Computed values

Li4Cl3Br (P4/mmm); SevenNet-0 (machine-learned potential); formation energy: -1.55 eV/atom
trigonal HgCdSeTe (P3m1); MACE-MPA-0 (machine-learned potential); formation energy: -0.38 eV/atom
hexagonal WS (P6̄m2); MACE-MPA-0 (machine-learned potential) (remark: doubtful: it relaxed to a cell whose proportions differ from the given one's by over 8%); formation energy: -0.10 eV/atom
cubic Ni₃S₄ (Fd3̄m); PBEsol; formation energy: -0.49 eV/atom [lab value: formation enthalpy -301.2 kJ/mol (298 K)]